Computed values

According to GGA-PBEsol, Ag3AuSb4Te4 (Cm, no. 8) has a D_calc of 7.922 g/cc, a mean nearest-neighbour (NN) spacing of 2.791 Å, a unit cell dimension a of 20.31 Å, a lattice parameter b of 4.469 Å, a lattice parameter c of 7.493 Å and a β angle of the conventional unit cell of 110.7 degrees.
According to r²SCAN, Ag5Au3Rh (Imm2, no. 44) has a D_calc of 13.44 g/cc, a mean nearest-neighbour (NN) spacing of 2.835 Å, a unit cell dimension a of 4.121 Å, a lattice parameter b of 8.595 Å, a lattice parameter c of 8.601 Å and a mean separation ⟨d⟩ between gold and its 12 closest neighbors of 2.882 Å.